crystal & space group & case & method & remark & result \\
\hline
orthorhombic BeSiN2 & Pna21 & electrons & PBEsol on HSE06 bands & - & charge-carrier drift mobility μ at a temperature of 300 K 660 cm²/(V s); weighted mobility μw at room temperature 440 cm²/(V s); carrier diffusion coefficient at room temperature 17 cm²/s; carrier momentum relaxation time τm at room temperature 170 fs; acoustic-phonon resistivity share ρac/ρ to the nearest 5% 15; transport effective mass at room temperature 0.47 m0 \\
rutile SnO₂ & P4₂/mnm, no. 136 & valence-band holes & PBEsol on HSE06 bands & - & drift mobility μa along a at room temperature 20 cm²/(V s); 300 K charge-carrier drift mobility parallel to the c-axis 20 cm²/(V s) \\
alpha-SnSe & Pnma, no. 62 & mobile electrons & PBEsol on HSE06 bands + spin-orbit coupling & - & charge-carrier drift mobility μ at a temperature of 300 K 360 cm²/(V s); weighted mobility μw at room temperature 88 cm²/(V s); carrier diffusion coefficient at room temperature 9.3 cm²/s; carrier momentum relaxation time τm at room temperature 45 fs; acoustic-phonon resistivity share ρac/ρ to the nearest 5% 5; transport effective mass at room temperature 0.22 m0 \\
InSiTe₃ & P-31m, no. 162 & mobile electrons & PBEsol on HSE06 bands + spin-orbit coupling & - & charge-carrier drift mobility μ at a temperature of 300 K 120 cm²/(V s); weighted mobility μw at room temperature 120 cm²/(V s); carrier diffusion coefficient at room temperature 3.1 cm²/s; carrier momentum relaxation time τm at room temperature 25 fs; acoustic-phonon resistivity share ρac/ρ to the nearest 5% 10; transport effective mass at room temperature 0.38 m0 \\
1T-HfSe₂ & - & mobile electrons & PBEsol on HSE06 bands + spin-orbit coupling & The power factor isn't converged with the carriers' mesh of wavevectors & charge-carrier drift mobility μ at a temperature of 300 K 43 cm²/(V s); weighted mobility μw at room temperature 94 cm²/(V s); carrier diffusion coefficient at room temperature 1.1 cm²/s; carrier momentum relaxation time τm at room temperature 13 fs; acoustic-phonon resistivity share ρac/ρ to the nearest 5% 5; transport effective mass at room temperature 0.51 m0 \\
GaAl₃P₄ & P-43m, no. 215 & mobile electrons & PBEsol on HSE06 bands & - & charge-carrier drift mobility μ at a temperature of 300 K 310 cm²/(V s); weighted mobility μw at room temperature 350 cm²/(V s); carrier diffusion coefficient at room temperature 8.0 cm²/s; carrier momentum relaxation time τm at room temperature 81 fs; acoustic-phonon resistivity share ρac/ρ to the nearest 5% 25; transport effective mass at room temperature 0.46 m0 \\
chalcopyrite-type ZnGeP₂ & - & mobile electrons & PBEsol on HSE06 bands + spin-orbit coupling & The power factor isn't converged with the carriers' mesh of wavevectors & drift mobility μa along a at room temperature 360 cm²/(V s); 300 K charge-carrier drift mobility parallel to the c-axis 550 cm²/(V s) \\
Cd3ZnTe4 & P-43m & holes & PBEsol on HSE06 bands + spin-orbit coupling & - & charge-carrier drift mobility μ at a temperature of 300 K 110 cm²/(V s); weighted mobility μw at room temperature 84 cm²/(V s); carrier diffusion coefficient at room temperature 2.8 cm²/s; carrier momentum relaxation time τm at room temperature 35 fs; acoustic-phonon resistivity share ρac/ρ to the nearest 5% 10; transport effective mass at room temperature 0.55 m0 \\
zinc-blende ZnS & F-43m & holes & PBEsol on HSE06 bands + spin-orbit coupling & The power factor isn't converged with the carriers' mesh of wavevectors & charge-carrier drift mobility μ at a temperature of 300 K 48 cm²/(V s); weighted mobility μw at room temperature 85 cm²/(V s); carrier diffusion coefficient at room temperature 1.2 cm²/s; carrier momentum relaxation time τm at room temperature 24 fs; acoustic-phonon resistivity share ρac/ρ to the nearest 5% 10; transport effective mass at room temperature 0.88 m0 \\
α-GeS & - & mobile electrons & PBEsol on HSE06 bands + spin-orbit coupling & - & charge-carrier drift mobility μ at a temperature of 300 K 47 cm²/(V s); weighted mobility μw at room temperature 83 cm²/(V s); carrier diffusion coefficient at room temperature 1.2 cm²/s; carrier momentum relaxation time τm at room temperature 12 fs; acoustic-phonon resistivity share ρac/ρ to the nearest 5% 15; transport effective mass at room temperature 0.47 m0 \\
zircon-type YVO₄ & - & mobile electrons & PBEsol on HSE06 bands & - & charge-carrier drift mobility μ at a temperature of 300 K 22 cm²/(V s); weighted mobility μw at room temperature 26 cm²/(V s); carrier diffusion coefficient at room temperature 0.57 cm²/s; carrier momentum relaxation time τm at room temperature 14 fs; acoustic-phonon resistivity share ρac/ρ to the nearest 5% 0.00; transport effective mass at room temperature 1.2 m0 \\
wurtzite InP & - & mobile electrons & PBEsol on HSE06 bands + spin-orbit coupling & - & drift mobility μa along a at room temperature 4200 cm²/(V s); 300 K charge-carrier drift mobility parallel to the c-axis 4500 cm²/(V s) \\
Ge8Te7Se & R3m & electrons & PBEsol on HSE06 bands + spin-orbit coupling & Along at least one direction, the mobility isn't converged & charge-carrier drift mobility μ at a temperature of 300 K 780 cm²/(V s); weighted mobility μw at room temperature 110 cm²/(V s); carrier diffusion coefficient at room temperature 20 cm²/s; carrier momentum relaxation time τm at room temperature 98 fs; transport effective mass at room temperature 0.22 m0; all-valley density-of-states mass m_DOS at room temperature 0.27 m0 \\
Zn8Se7S & F-43m & electrons & PBEsol on HSE06 bands & - & charge-carrier drift mobility μ at a temperature of 300 K 680 cm²/(V s); weighted mobility μw at room temperature 37 cm²/(V s); carrier diffusion coefficient at room temperature 18 cm²/s; carrier momentum relaxation time τm at room temperature 59 fs; acoustic-phonon resistivity share ρac/ρ to the nearest 5% 0.00; transport effective mass at room temperature 0.15 m0 \\
beta-Ge₃N₄ & - & valence-band holes & PBEsol on HSE06 bands & At their thermal speed the carriers would travel less than 0.5 nm between collisions, so transport in bands, which the calculation assumes, doesn't hold & charge-carrier drift mobility μ at a temperature of 300 K 2.9 cm²/(V s); weighted mobility μw at room temperature 41 cm²/(V s); carrier diffusion coefficient at room temperature 0.075 cm²/s; carrier momentum relaxation time τm at room temperature 5.0 fs; acoustic-phonon resistivity share ρac/ρ to the nearest 5% 5; transport effective mass at room temperature 3.0 m0 \\
Ga₂Te₅ & I4/m, no. 87 & mobile electrons & PBEsol on HSE06 bands + spin-orbit coupling & The mobility isn't shown to be converged with the carriers' mesh of wavevectors & drift mobility μa along a at room temperature 280 cm²/(V s); 300 K charge-carrier drift mobility parallel to the c-axis 380 cm²/(V s) \\
Mg2GeO4 & Fd-3m & electrons & PBEsol on HSE06 bands & - & charge-carrier drift mobility μ at a temperature of 300 K 290 cm²/(V s); weighted mobility μw at room temperature 59 cm²/(V s); carrier diffusion coefficient at room temperature 7.5 cm²/s; carrier momentum relaxation time τm at room temperature 58 fs; acoustic-phonon resistivity share ρac/ρ to the nearest 5% 0.00; transport effective mass at room temperature 0.36 m0 \\
α-AlF3 & R-3c & holes & PBEsol on HSE06 bands + spin-orbit coupling & At their thermal speed the carriers would travel less than 0.5 nm between collisions, so transport in bands, which the calculation assumes, doesn't hold & charge-carrier drift mobility μ at a temperature of 300 K 1.4 cm²/(V s); weighted mobility μw at room temperature 31 cm²/(V s); carrier diffusion coefficient at room temperature 0.036 cm²/s; carrier momentum relaxation time τm at room temperature 4.4 fs; acoustic-phonon resistivity share ρac/ρ to the nearest 5% 20; transport effective mass at room temperature 5.6 m0 \\
2H-Si & - & mobile electrons & PBEsol on HSE06 bands & The power factor isn't converged with the carriers' mesh of wavevectors & drift mobility μa along a at room temperature 900 cm²/(V s); 300 K charge-carrier drift mobility parallel to the c-axis 210 cm²/(V s) \\
4H-SiC & P6₃mc, no. 186 & mobile electrons & PBEsol on HSE06 bands & The power factor isn't converged with the carriers' mesh of wavevectors & charge-carrier drift mobility μ at a temperature of 300 K 1300 cm²/(V s); weighted mobility μw at room temperature 870 cm²/(V s); carrier diffusion coefficient at room temperature 34 cm²/s; carrier momentum relaxation time τm at room temperature 270 fs; acoustic-phonon resistivity share ρac/ρ to the nearest 5% 20; transport effective mass at room temperature 0.36 m0 \\
tetragonal BaO2 & I4/mmm & electrons & PBEsol on HSE06 bands & - & drift mobility μa along a at room temperature 35 cm²/(V s); 300 K charge-carrier drift mobility parallel to the c-axis 13 cm²/(V s) \\
c-BN & - & valence-band holes & PBEsol on HSE06 bands + spin-orbit coupling & The power factor isn't converged with the carriers' mesh of wavevectors & charge-carrier drift mobility μ at a temperature of 300 K 390 cm²/(V s); weighted mobility μw at room temperature 930 cm²/(V s); carrier diffusion coefficient at room temperature 10 cm²/s; carrier momentum relaxation time τm at room temperature 170 fs; acoustic-phonon resistivity share ρac/ρ to the nearest 5% 75; transport effective mass at room temperature 0.78 m0 \\
wurtzite MgTe & P6₃mc, no. 186 & mobile electrons & PBEsol on HSE06 bands + spin-orbit coupling & - & charge-carrier drift mobility μ at a temperature of 300 K 410 cm²/(V s); weighted mobility μw at room temperature 32 cm²/(V s); carrier diffusion coefficient at room temperature 11 cm²/s; carrier momentum relaxation time τm at room temperature 44 fs; acoustic-phonon resistivity share ρac/ρ to the nearest 5% 10; transport effective mass at room temperature 0.19 m0 \\
gahnite (ZnAl₂O₄) & - & valence-band holes & PBEsol on HSE06 bands & - & charge-carrier drift mobility μ at a temperature of 300 K 16 cm²/(V s); weighted mobility μw at room temperature 350 cm²/(V s); carrier diffusion coefficient at room temperature 0.41 cm²/s; carrier momentum relaxation time τm at room temperature 17 fs; acoustic-phonon resistivity share ρac/ρ to the nearest 5% 20; transport effective mass at room temperature 2.0 m0 \\